Compound  Functional  Remark  Result
[1-210] symmetric tilt grain boundary with (30-34) boundary plane in hcp Hf  RPBE  the same calculation in r2SCAN missed its lab check  grain boundary energy 0.728 J/m2
the (31-44) twin boundary in hcp Ti  r²SCAN  this method missed its lab check  grain boundary energy 0.816 J/m2; interface excess volume per area 0.07 Å
asymmetric 61.9° grain boundary (1 -5 5)/(-7 -1 1) (Σ17) in A15 Mo3Si  GGA-PBEsol  not checked against measurements  grain boundary energy 1.85 J/m2